With r²SCAN, we obtain for Au4CuHf (No. 12) an Im ε_inter at ħω = 3 eV of 16 and an Im ε_inter at ħω = 5 eV of 9.1.